{"compound": "Fr3KPt2BiSb3", "space_group": "Pmn2_1", "system": "(011)-oriented surface", "method": "r2SCAN+rVV10", "surface energy [J/m2]": 0.27}